DFT results

HSE06+D3 run on trigonal Sr₂TeI₂ in P-3m1, trigonal, +1% biaxial strain in the (0001) plane (remark: without LO-TO splitting) finished: highest zone-center phonon = 148 cm⁻¹
r²SCAN run on SnGeAs2 in I-42d (remark: doubtful: it relaxed to a cell whose proportions differ from the given one's by over 8%; without LO-TO splitting) finished: highest zone-center phonon = 251 cm⁻¹
HISS run on MgLiCuZn in F-43m (remark: without LO-TO splitting) finished: highest zone-center phonon = 351 cm⁻¹
PET-OMat-S (machine-learned potential) run on trigonal Al₂Cr₇ in P-3m1, trigonal (remark: without LO-TO splitting) finished: highest zone-center phonon = 377 cm⁻¹
PET-OMAD-S (machine-learned potential) run on orthorhombic Al₂GaSb₃ in Immm, orthorhombic (remark: without LO-TO splitting) finished: highest zone-center phonon = 238 cm⁻¹
r²SCAN run on orthorhombic Cd₃Mg₂S₅ in Imm2, orthorhombic, +2% biaxial strain in the (100) plane, other dimensions held (remark: without LO-TO splitting) finished: highest zone-center phonon = 333 cm⁻¹
LDA run on tetragonal Bi₂TlAl in I-42d, tetragonal (remark: without LO-TO splitting) finished: highest zone-center phonon = 283 cm⁻¹
r²SCAN run on Nb3Rh in Pm-3n, -1% biaxial strain in the (111) plane (remark: without LO-TO splitting) finished: highest zone-center phonon = 301 cm⁻¹